Computed values

Formula; Space group; System; Functional; Remark; Result
wurtzite aluminum nitride; P6₃mc; Feᵢ; HSE06; "a lower state may be missing; less sure for a partly filled d or f shell; a charge may not be stable; the host's gap may be too narrow; this method missed its lab check"; "triple donor level (+3/+2) above Ev 0.21 eV; triple donor level (+3/+2) below Ec 5.39 eV"
gas-phase dissociative electron attachment e⁻ + AlH2(NMe3) → AlH2⁻ + NMe3; -; -; PBE0-D3(BJ)//ωB97X-D3(BJ); not checked against measurements; thermochemical threshold at 0 K 0.20 eV
MoSSe on WSe₂ (bilayer, AbA BcB, Se-Mo-S bottom to top); -; stacking sequence read from the bottom up, capital letters denote anions, lattice-matched by strain; rev-vdW-DF2 with spin-orbit coupling; not checked against measurements; "K-point valence band edge referenced to the upper vacuum level -5.884 eV; layer-projected weight of the valence band maximum (VBM) on layer 1 from the bottom 100 %; layer-projected weight of the valence band maximum (VBM) on layer 2 from the bottom 0.00 %; CBM at 0.55 of Γ→K vs. vacuum (top surface) -4.814 eV; proportion of the conduction-band-edge state localised in layer 1 from the bottom 60 %; proportion of the conduction-band-edge state localised in layer 2 from the bottom 40 %"
reaction Mo(N(CH3)2)4* → Mo(CH3NCH2)(N(CH3)2)3* + H* on Mo(110) precovered with 9.1 NH per nm²; -; 1.75 nm² surface supercell; r²SCAN+rVV10//rev-vdW-DF2; "the same calculation in rev-vdW-DF2 missed its lab check on clean surfaces' barriers; the layer rearranges into a higher form than its reference, and a lower one may exist"; "energy barrier for the surface reaction from the adsorbed initial state 0.57 eV; TS energy vs. gas-phase reactant -1.22 eV; transition-state destabilization relative to the clean surface, both energies referenced to the gas (positive = less stable) 2.75 eV"
Lu/Nb co-substituted Pca2₁ HfO₂ (Lu on 6.25% of cation sites, Nb on 6.25% of cation sites); -; σ = 0, Hf₂₈Lu₂Nb₂O₆₄ SQS (one configuration), homogeneous P reversal through P4_2/nmc; r²SCAN+rVV10; not checked against measurements; "energy barrier for polarization reversal 72.1 meV per formula unit; ΔE between final and initial polarization states, E_final − E_initial, with dopants kept on their original sites -2.3 meV per formula unit; Ps = ΔP/2 along the c axis 54.1 μC/cm2"
hexagonal wurtzite Al₀.₆₇Sc₀.₃₃N with a cation-site Ca fraction of 2.08% and an anion-site O fraction of 2.08%; -; stress-free, Al₃₁Sc₁₆CaN₄₇O SQS supercell, one configuration; r²SCAN+rVV10; -; "mean qB(Al) 2.49 e; mean qB(Sc) 1.88 e; mean qB(Ca) 1.44 e; mean qB(N) -2.28 e; mean qB(O) -1.55 e"
melt-quenched amorphous InGaZnO₄ (quench rate 270 K/ps); -; "In atom (bonded to 4 O and 1 H; to 6 O without the defect; 2.36 Å from the defect) at an O vacancy holding one H (charge +1; as H on metal; the missing O was bonded to 2 In, 1 Ga and 1 Zn; nearest metals Ga at 1.8 Å, Zn at 2.2 Å, In at 2.6 Å, In at 2.8 Å and Ga at 3.3 Å)"; LAK on r²SCAN geometries; "such values missed their lab check, which had only other elements; a learned potential made the glass"; C_Q (e²qQ/h) of ¹¹⁵In -249 MHz
Si₃₆N₂₂C₂₈H₅₄ model of a-SiCN:H at 39 at% H; -; reaction Si-C + NH3 → Si-NH2 + H-C of one molecule with one Si-C bond, prior to cleavage of a single 1.96 Å Si–C bond chosen for a low-lying transition state, molecule next to it, target Si bearing 1 N and 3 C, departing C bearing 1 H and 3 Si at 102°, 111° and 121° to that bond; r²SCAN+rVV10; the glass is a bond-switching model; "d(Si–C) between the attacked and leaving atoms 1.96 Å; d(Si–N) between the attacked atom and the N from the molecule 4.56 Å; separation of the migrating hydrogen from the molecule-derived nitrogen 1.02 Å; separation between the departing carbon and the hydrogen being transferred 3.51 Å"
elementary step *CH₃CCHCCH₂ → *CH₂CCHCCH₂ + *H over Sc/Si-terminated ScSi(010) (lattice parameters ordered c < a < b); -; -; harmonic transition-state theory on r²SCAN+rVV10//rev-vdW-DF2; the same calculation in rev-vdW-DF2 missed its lab check on barriers; "decadic logarithm of the forward rate coefficient in s⁻¹ at 200 °C 1.9; decadic logarithm of the forward rate coefficient in s⁻¹ at 300 °C 3.8; decadic logarithm of the forward rate coefficient in s⁻¹ at 400 °C 5.1; log10(k_rev/s⁻¹) at 300 °C, per site at unit coverages 2.9"
one V atom on free-standing monolayer InSe with one Se vacancy in the upper face; -; at the transition state for passing through; r²SCAN+rVV10; -; energy cost of deforming the sheet 2.15 eV
amorphous Al₂O₃ with 7.2 OH per 100 Å² of surface; -; "reaction [C6H6N]* + Mo(PhEt)2 → [C6H6N]Mo(PhEt)* + PhEt (Mo(PhEt)2 = bis(ethylbenzene)molybdenum) at a full inhibitor layer of aniline (bound by aniline + OH* → C6H6N* + H2O; 4.5 per nm²), less one molecule per cell,, cell footprint 1.11 nm², gas pressure set to 10 Pa"; transition-state theory on HSE06-D3(BJ)//r²SCAN+rVV10; "not checked against measurements; from a constrained structure, not a true saddle; one patch of a glass that a learned potential made; the constraint may raise the top; the slab has a lower form; with estimated vibrations"; "log₁₀ of the net reaction rate per surface site (s⁻¹) at 150 °C, side reactions ignored -39.7; log₁₀ of the net reaction rate per surface site (s⁻¹) at 250 °C, side reactions ignored -32.5; log₁₀ of the net reaction rate per surface site (s⁻¹) at 350 °C, side reactions ignored -27.7"
titanium carbide; Fm-3m; Co_{Ti}, rich limits from the elemental reference phases or the onset of spontaneous vacancy formation, neglecting secondary compound phases; PBEsol on r²SCAN geometries; not checked against measurements; "defect formation energy of dissolved Co, Ti-rich chemical potentials, bulk Co reference 2.99 eV; defect formation energy of dissolved Co, C-rich chemical potentials, bulk Co reference 2.33 eV"
isolated system of one neutral oxygen atom and one neutral tungsten atom; -; b = 0 trajectory on the lowest electronic state found, as a function of relative translational energy; scalar-relativistic PBE0; not checked against measurements; "distance of closest approach at 300 eV 0.676 Å; distance of closest approach at 1000 eV 0.4772 Å; distance of closest approach at 3000 eV 0.3248 Å"
m-hafnium oxide; -; Ta_{Hf}, charge 0, spin 1/2, about C1 symmetry, nucleus: Hf with 7 O at 2.04 to 2.24 Å, 3.42 Å from the atom with the most spin; DD-PBE0 on HSE06 geometries; -; atomic spin population (Voronoi partitioning) 0.009 electrons
surface dissociation step Al(CH₃)F₂* + * → Al(CH₃)F* + F* on Al/Co-terminated CoAl(110); -; -; RPBE//rev-vdW-DF2; this method puts whole depositions too far uphill; ΔrE for separately adsorbed species 0.60 eV
clean (110) surface of NiAl; -; reaction MoCl5 → MoCl4* + Cl*, 0.92 nm² surface unit cell; rev-vdW-DF2//r²SCAN+rVV10; not checked against measurements; energy change from isolated reactants to adsorbed products, surface annealed -3.27 eV
zinc blende AlN with Lu on 50% of the cation sites; -; stress-free, one quasi-random Al24Lu24N48 cell; r²SCAN+rVV10; not checked against measurements; E − Ewz 145.4 meV per formula unit
amorphous InGaZnO_x (In/Ga/Zn molar ratio 5/1/6); -; "O vacancy (charge +1; the missing O was bonded to 1 In and 3 Zn; nearest metals Zn at 1.8 Å, In at 2.0 Å, Zn at 2.5 Å, Zn at 2.8 Å and Zn at 3.7 Å)"; HSE06 on r²SCAN geometries; "not checked against measurements; a learned potential made the glass; it may ionize in a larger cell; this form is never the stable one in HSE06"; "rms width of the whole ESR spectrum from In, Ga and H hyperfine coupling 301.4 mT; second-moment width √M2 of the full In, Ga and H ESR hyperfine envelope omitting the nucleus with the largest share of M2 9.4 mT; participation ratio P of the spin distribution (~160-atom cell, whole cell = 1) 0.038"
dissociation of adsorbed SiH₃Cl into adsorbed SiH₃ and an adsorbed Cl atom on Si-terminated IrSi(011) (axes b < a < c); -; -; r²SCAN+rVV10//rev-vdW-DF2; not checked against measurements; ΔrE for separately adsorbed species -1.96 eV
Si–Si backbond rupture by F⁻ in an aqueous medium at a Si(100) site modeled as SiHF-Si on an edge of a Si10 cage with H termination; -; plus 3 explicit H2O, etchant conc. 1 M, proceeding associatively; r²SCAN-D4/SMD//B3LYP-D4; this method missed its lab check; ΔGPC relative to isolated reactants (T = 25 °C) -70.1 kJ mol⁻¹
interstitial O₂ in a-InGaZnO with In:Ga:Zn = 2:1:1; -; adjacent to a void, where the charge 0 state is a triplet O₂ molecule with one O bound to Zn (2.49 Å) and one bound to no metal; HSE06 (relaxed in HSE06); "a learned potential made the glass; not checked against measurements, and a related check on crystals missed; one site in one model"; "transition level (0/-2) below Ec 0.46 eV; acceptor level (0/-1) below Ec 0.66 eV; double acceptor level (-1/-2) below Ec 0.27 eV"
m-ZrO₂(-111) fluorinated to 18.0 F per nm²; -; reaction Zr* + 4 F* + 4 Zn(C2H5)2(g) → Zr vacancy + Zr(C2H5)4(g) + 4 ZnF(C2H5)(g) at a top Zr atom (originally bonded to already come out onto the surface, 6.4 Å from its site, and has 6 F), 1.33 nm² supercell with the surface rebuilt; r²SCAN+rVV10; "this method missed its lab check on which materials etch; the surface has many rebuilt forms, and lower ones may exist; the surface is metastable, as it has a lower form"; net reaction energy per atom removed 7.55 eV
the Σ43 (335)[1-10] symmetric tilt grain boundary in fcc Ir; -; -; r2SCAN; may depend on the cell's size; radius of the largest empty sphere, measured to the nearest atom center 2.12 Å
Ru(0001) (clean surface); -; ordered monolayer of the carboxylic acid C5H10O2 (R-COOH → RCOO* + ½ H2, R = butyl), areal density 3.97 nm⁻², 1-molecule supercell; r²SCAN+rVV10 on rev-vdW-DF2 geometries; "this kind of calculation missed its lab check; such changes were mostly too negative"; coating-induced work function change -1.66 eV